Computed values

Calculations on Rb2SrSnIBr5 (Pmmm) with GGA-PBEsol yield a mass density of 3.636 g cm⁻³, a mean distance to the closest neighbouring atom of 3.133 Å, a unit-cell edge length a of 5.798 Å, a b-axis lattice constant of 6.110 Å, a lattice constant c of 11.65 Å and a mean bond length between the Sr site and its 6 nearest neighbours of 2.974 Å.
Calculations on the Ru-Rh-Al compound Ru2RhAl3 (Pmmm) with r²SCAN (remark: doubtful: it includes the strain energy of another functional's geometry) yield a formation enthalpy of -0.90 eV atom⁻¹.
With PET-MAD-S 1.6 (machine-learned potential), we obtain for KSn2Cl5 (potassium tin chloride) (I4/mcm) an atomic volume of 28.1 Å³/atom.
Calculations on Pb2ZrTiO6 (lead zirconium titanium oxide) (P4mm) with GGA-PBEsol yield a direction-averaged hole mass mh (harmonic mean) of 0.512 m₀.